First-principles data

Q: What does r2SCAN+rVV10 give for IrTi2S6 [C2/m, monoclinic]?
A: The elastic constant (C11) is 50.9 GPa, the elastic constant (C12) is 20.4 GPa, the elastic constant (C13) is 42.9 GPa, the elastic constant (C22) is 157 GPa, the elastic constant (C23) is 23.5 GPa and the elastic constant (C33) is 74.2 GPa.

Q: What does r2SCAN give for Zn6VO16P3 [P1, triclinic]?
A: The elastic constant (C11) is 79.9 GPa, the elastic constant (C12) is 21.6 GPa, the elastic constant (C13) is 27.9 GPa, the elastic constant (C22) is 53.0 GPa, the elastic constant (C23) is 14.5 GPa and the elastic constant (C33) is 65.4 GPa.

Task: estimate the r2SCAN result for CaTi4O9 [P4/n].
Answer: elastic constant (C16) -25.6 GPa

Q: What does r2SCAN give for Bi3TiNbO9 [P21]?
A: The elastic constant (C44) is 53.5 GPa, the elastic constant (C55) is 66.6 GPa, the elastic constant (C66) is 46.2 GPa, the elastic constant (C15) is -4.3 GPa, the elastic constant (C25) is -3.0 GPa and the elastic constant (C35) is -0.7 GPa.

Q: What does r2SCAN+rVV10 give for C4H2Cl2N2 [P2_1/c, monoclinic]?
A: The elastic constant (C44) is 2.7 GPa, the elastic constant (C55) is 7.7 GPa, the elastic constant (C66) is 9.8 GPa, the elastic constant (C15) is 6.9 GPa, the elastic constant (C25) is 3.3 GPa and the elastic constant (C35) is -1.3 GPa.

Q: What does r2SCAN give for BaMg3Cu [Pm-3m]?
A: The elastic constant (C11) is 89.5 GPa, the elastic constant (C12) is 4.9 GPa and the elastic constant (C44) is 15.7 GPa.

Task: estimate the r2SCAN result for Pt8Ge [I4/mmm, tetragonal].
Answer: elastic constant (C11) 341 GPa, elastic constant (C12) 194 GPa, elastic constant (C13) 233 GPa, elastic constant (C33) 290 GPa, elastic constant (C44) 66.8 GPa and elastic constant (C66) 24.9 GPa

Q: What does r2SCAN give for AgMg2Ca8 [C2/m, monoclinic]?
A: The elastic constant (C46) is 2.0 GPa.

Task: estimate the r2SCAN result for Cu2Er2O5 [Pna2_1, orthorhombic].
Answer: elastic constant (C44) 52.7 GPa, elastic constant (C55) 75.9 GPa and elastic constant (C66) 35.8 GPa

Q: What does r2SCAN give for Ni3Fe [Pmmm, orthorhombic]?
A: The elastic constant (C11) is 364 GPa, the elastic constant (C12) is 176 GPa, the elastic constant (C13) is 79.9 GPa, the elastic constant (C22) is 293 GPa, the elastic constant (C23) is 172 GPa and the elastic constant (C33) is 369 GPa.

Task: estimate the r2SCAN+rVV10 result for Zn3HgTe4 [Pmn2_1, orthorhombic].
Answer: elastic constant (C44) 17.5 GPa, elastic constant (C55) 17.4 GPa and elastic constant (C66) 20.3 GPa

Q: What does r2SCAN give for Ag2B2SeS3 [C2, monoclinic]?
A: The elastic constant (C46) is -9.0 GPa.